bare W(110) slab, C atom (in C2H5; bonded to 3 H and C, and to W of the surface; one of 2 alike) of the adsorbed product of the step ZnEt* → Zn* + Et* (earlier: ZnEt2 dissociates at its bond to Et), adsorbed at a surface density of 0.88 × 10¹⁴ per cm²; RPBE ΔSCF on r²SCAN+rVV10 geometries (remark: its lab check passed, but had no case like this; the product may have lower forms); C 1s core-level binding energy relative to E_F (calibrated against one experimental peak): 285.12 eV
clean surface of Al2O3 in the amorphous phase, C atom (bonded to 2 C and N) of intact adsorbed aniline, adsorbed at a surface density of 0.90 × 10¹⁴ per cm²; HSE06 ΔSCF on r²SCAN+rVV10 geometries (remark: one small patch, and a learned potential made the glass); C 1s BE (vs. E_vac of the adsorbate-free surface, one-point calibration to experiment): 292.23 eV
(101) face of alpha-cristobalite SiO2 carrying 4.9 hydroxyls per square nanometre as single silanols, C atom (in C8H19HfN2O2; bonded to 2 H, N and C; one of 2 alike) of the adsorbed product of the step O-Hf(NEtMe)3* + AcOH → O-Hf(NEtMe)2(OAc)* + HNEtMe (earlier: Hf(NEtMe)4 binds at O-H and loses NEtMe as HNEtMe), adsorbed at a surface density of 0.61 × 10¹⁴ per cm²; PBEsol ΔSCF on r²SCAN+rVV10 geometries (remark: its lab check passed, but had no case like this; the product may have lower forms); C 1s BE (vs. E_vac of the adsorbate-free surface, one-point calibration to experiment): 290.56 eV
hydroxylated β-Ga2O3(010) surface with 5.8 terminal and 5.8 bridging OH groups per nm², C atom (in C2H6Al; bonded to 3 H and Al; C-Al 2.00 Å) of the adsorbed product of the step O-H* + AlMe3 → O-AlMe2* + CH4, adsorbed at a surface density of 0.73 × 10¹⁴ per cm²; r²SCAN ΔSCF on r²SCAN+rVV10 geometries (remark: its lab check passed, but had no case like this; the product may have lower forms); C 1s BE (vs. E_vac of the adsorbate-free surface, one-point calibration to experiment): 287.64 eV
bare Mo(110) slab, C atom (bonded to 3 H and N; one of 4 alike) of intact adsorbed Zr(NEtMe)4, adsorbed at a surface density of 0.65 × 10¹⁴ per cm²; PBEsol ΔSCF on r²SCAN+rVV10 geometries (remark: its lab check passed, but had no case like this); C 1s core-level binding energy relative to E_F (calibrated against one experimental peak): 285.47 eV
bare β-Si3N4(0001), C atom (in C11H22HfN3; bonded to 3 H and N; one of 6 alike) of reacted HfCp(NMe2)3 (split into C11H22HfN3 (on N and Si) and H (on N)), coverage 0.67 per nm²; HSE06 ΔSCF on r²SCAN+rVV10 geometries (remark: its lab check passed, but had no case like this; the surface is metastable, as it has a lower form; other products may be lower); C 1s BE (vs. E_vac of the adsorbate-free surface, one-point calibration to experiment): 290.99 eV
hydroxylated monoclinic HfO2(-111), with 2.3 terminal OH and 2.3 bridging OH per nm², C atom (bonded to 3 H and C; one of 8 alike) of intact adsorbed Hf(OiPr)4, coverage 0.57 per nm²; HSE06 ΔSCF on r²SCAN+rVV10 geometries (remark: its lab check passed, but had no case like this); C 1s BE (vs. E_vac of the adsorbate-free surface, one-point calibration to experiment): 289.53 eV
Ru(0001), with a quarter layer of O in hcp hollows (2×2), C atom (in C12H9Co2O6; bonded to O and Co, and to Ru of the surface) of reacted dicobalt hexacarbonyl tert-butylacetylene (split into C12H9Co2O6 (on O and Ru) and H (on Ru)), coverage 0.57 per nm²; r²SCAN ΔSCF on r²SCAN+rVV10 geometries (remark: its lab check passed, but had no case like this; other products may be lower); C 1s core-level binding energy relative to E_F (calibrated against one experimental peak): 285.55 eV
F-terminated Si(100)-(2×1) (one F per dimer atom), C atom (bonded to 3 H and N; C-N 1.47 Å; one of 2 alike) of intact adsorbed Zr(NMe2)4, adsorbed at a surface density of 0.85 × 10¹⁴ per cm²; HSE06 ΔSCF on r²SCAN+rVV10 geometries (remark: its lab check passed, but had no case like this; at best metastable, as a reacted form is lower); C 1s BE (vs. E_vac of the adsorbate-free surface, one-point calibration to experiment): 291.59 eV
bare Cu(111) slab, C atom (bonded to H, C and Co, and to 3 Cu of the surface) of intact adsorbed dicobalt hexacarbonyl tert-butylacetylene, adsorbed at a surface density of 0.67 × 10¹⁴ per cm²; RPBE ΔSCF on r²SCAN+rVV10 geometries (remark: its lab check passed, but had no case like this; partly dissociated, with a bond stretched by over 18%); C 1s core-level binding energy relative to E_F (calibrated against one experimental peak): 283.44 eV
bare (10-10) face of AlN, C atom (bonded to O and 2 C) of intact adsorbed hexafluoroacetylacetone (enol), adsorbed at a surface density of 1.08 × 10¹⁴ per cm²; HSE06 ΔSCF on r²SCAN+rVV10 geometries (remark: its lab check passed, but had no case like this; at best metastable, as a reacted form is lower; less sure, as electrons probably drifted into a level that the hole pulls down); C 1s BE (vs. E_vac of the adsorbate-free surface, one-point calibration to experiment): 291.91 eV
bare anatase TiO2(101), C atom (in C4H12HfN2; bonded to 3 H and N; one of 4 alike) of the adsorbed product of the step Hf(NMe2)3* → Hf(NMe2)2* + NMe2* (earlier: Hf(NMe2)4 dissociates at its bond to NMe2), coverage 0.86 per nm²; r²SCAN ΔSCF on r²SCAN+rVV10 geometries (remark: its lab check passed, but had no case like this; the product may have lower forms); C 1s BE (vs. E_vac of the adsorbate-free surface, one-point calibration to experiment): 290.53 eV
bare m-ZrO2(001) surface, C atom (in C2H5O; bonded to 2 H, O and C) of reacted EtOH (split into C2H5O (on Zr) and H (on O)), adsorbed at a surface density of 0.93 × 10¹⁴ per cm²; HSE06 ΔSCF on r²SCAN+rVV10 geometries (remark: its lab check passed, but had no case like this; the surface is metastable, as it has a lower form; other products may be lower); C 1s BE (vs. E_vac of the adsorbate-free surface, one-point calibration to experiment): 291.68 eV
Si0.5Ge0.5(100)-(2×1), with one Cl on each dimer atom, C atom (in CH3; bonded to 3 H, and to Si of the surface) of reacted AlMe2Cl (split into CH3AlCl2 (with Cl from the slab, on Cl) and CH3 (on Si)), coverage 0.82 per nm²; HSE06 ΔSCF on r²SCAN+rVV10 geometries (remark: its lab check passed, but had no case like this; one random arrangement of the alloy; other products may be lower); C 1s BE (vs. E_vac of the adsorbate-free surface, one-point calibration to experiment): 289.02 eV
amorphous InGaZnO4 surface with OH at an areal density of 6.9 nm⁻², C atom (in C3H7AlO; bonded to 3 H and C; one of 2 alike) of the adsorbed product of the step O-H* + O-AlMe(OiPr)* → (O)2Al(OiPr)* + CH4 (earlier: AlMe2(OiPr) monomer binds at O-H and loses Me as CH4), adsorbed at a surface density of 0.86 × 10¹⁴ per cm²; r²SCAN ΔSCF on r²SCAN+rVV10 geometries (remark: its lab check passed, but had no case like this; one small patch, and a learned potential made the glass; the surface is metastable, as it has a lower form; the product may have lower forms); C 1s BE (vs. E_vac of the adsorbate-free surface, one-point calibration to experiment): 289.67 eV
bare Al(111) slab, C atom (in C5H5Co; bonded to H, 2 C and Co; one of 5 alike) of the adsorbed product of the step CoCp2 → Co(C5H5)* + C5H5*, adsorbed at a surface density of 0.91 × 10¹⁴ per cm²; r²SCAN ΔSCF on r²SCAN+rVV10 geometries (remark: its lab check passed, but had no case like this; the product may have lower forms); C 1s core-level binding energy relative to E_F (calibrated against one experimental peak): 284.72 eV
bare InP(110), C atom (in C2H5; bonded to 2 H and C, and to In of the surface) of the adsorbed product of the step ZnEt2 → ZnEt* + Et*, coverage 0.68 per nm²; HSE06 ΔSCF on r²SCAN+rVV10 geometries (remark: its lab check passed, but had no case like this; the product may have lower forms); C 1s BE (vs. E_vac of the adsorbate-free surface, one-point calibration to experiment): 288.09 eV